Q: What does RPBE//rev-vdW-DF2 give for the reaction cyclo[C(CHCH2)CHCHCHCHCH]* + O* → cyclo[C(CHCH)CHCHCHCHCH]* + OH* on Mo(111)?
A: The activation barrier from reactants adsorbed at infinite separation is 0.96 eV.

Task: estimate the RPBE//rev-vdW-DF2 result for the reaction Ru(PhEt)(chd)* + O* → Ru(cyclo[C(CHCH3)CHCHCHCHCH])(chd)* + OH* on Ru(10-11) (PhEt: ethylbenzene, chd: 1,3-cyclohexadiene).
Answer: activation barrier from reactants adsorbed at infinite separation 1.73 eV